First-principles data

compound	case	theory	remark	result
methylated amorphous SiO2 with 2.8 Si-CH3/nm² and 1.4 OH/nm² (model of SiOCH)	reaction O-[C4H12NSi]* + HfCl4 → O-HfCl3* + [C4H12NSi]Cl at a full inhibitor layer of bis(dimethylamino)dimethylsilane (bound by SiMe2(NMe2)2 + H* → SiC4H12N* + C2H7N; 0.7 per nm²), 1.45 nm² cell, gas at 10 Pa	transition-state theory on HSE06-D3(BJ)//r2SCAN+rVV10	not checked against measurements; one patch of a glass that a learned potential made; the slab may have a lower form; with estimated vibrations	log10 of net reaction events per site per second at 150 °C, disregarding competing reactions -15.8; log10 of net reaction events per site per second at 250 °C, disregarding competing reactions -12.8; log10 of net reaction events per site per second at 350 °C, disregarding competing reactions -10.7
amorphous Si3N4 with 4.3 NH2 and 4.3 NH per nm²	reaction pyrrole → NC4H4* + H* (by N-H scission, opening one of the surface's Si-N bonds), 1.16 nm² cell, gas at 10 Pa	transition-state theory on ωB97M-V//r2SCAN+rVV10	r2SCAN+rVV10 missed its lab check on sticking probabilities; a lower path may exist; its edge-sharing tetrahedra may be unusually reactive; one patch of a glass that a learned potential made; the product can fall back, so it assumes a further step that takes 1 s; the slab has a lower form	log10 of net reaction events per site per second at 150 °C, disregarding competing reactions -8.7; log10 of net reaction events per site per second at 250 °C, disregarding competing reactions -7.2; log10 of net reaction events per site per second at 350 °C, disregarding competing reactions -7.7; log10 of net reaction events per site per second at 450 °C, disregarding competing reactions -8.4
bare Ru(0001)	reaction Ru(chd)(CO)3 → C9H7O3Ru* + H* (by C-H scission; Ru(chd)(CO)3 = tricarbonyl(1,3-cyclohexadiene)ruthenium) at a full inhibitor layer of butanal (bound by butanal → C4H7O* + ½ H2; 3.8 per nm²), 1.57 nm² cell, gas at 10 Pa	transition-state theory on r2SCAN+rVV10	not checked against measurements; a product has no bond to the surface, and might desorb; assumes that the H is carried off; the inhibitors move aside, over an unknown barrier; with estimated vibrations	log10 of net reaction events per site per second at 150 °C, disregarding competing reactions -9.6; log10 of net reaction events per site per second at 250 °C, disregarding competing reactions -8.6; log10 of net reaction events per site per second at 350 °C, disregarding competing reactions -7.8
bare W(110)	reaction MoCp2H2 → MoH(C5H5)2* + H* (MoCp2H2 = bis(cyclopentadienyl)dihydridomolybdenum) at a full inhibitor layer of acetic acid (bound by AcOH → C2H3O2* + ½ H2; 7.4 per nm²), less one molecule per cell,, 1.48 nm² cell, gas at 10 Pa	transition-state theory on r2SCAN+rVV10	not checked against measurements; from a constrained structure, not a true saddle; its electronic state is in doubt; the final products' energy is unknown; the inhibitors move aside, over an unknown barrier; with estimated vibrations	log10 of net reaction events per site per second at 150 °C, disregarding competing reactions -35.1; log10 of net reaction events per site per second at 250 °C, disregarding competing reactions -28.6; log10 of net reaction events per site per second at 350 °C, disregarding competing reactions -24.1
OH-terminated amorphous Al2O3 (7.2 OH nm⁻²)	reaction C6H6N* + H2O → aniline + OH* at a full inhibitor layer of aniline (bound by aniline + OH* → C6H6N* + H2O; 4.5 per nm²), 1.11 nm² cell, gas at 10 Pa	transition-state theory on HSE06-D3(BJ)//r2SCAN+rVV10	r2SCAN+rVV10 missed its lab check on layers' densities and losses; a higher saddle may lie on the way; one patch of a glass that a learned potential made; the loss may only thin the layer; the slab has a lower form	log10 of net reaction events per site per second at 150 °C, disregarding competing reactions -4.9; log10 of net reaction events per site per second at 250 °C, disregarding competing reactions -3.8; log10 of net reaction events per site per second at 350 °C, disregarding competing reactions -3.1; log10 of net reaction events per site per second at 450 °C, disregarding competing reactions -2.5